DFT results

tetragonal Be4NaP3 (P4/mmm, no. 123); r2SCAN+rVV10; static dielectric constant: 18.3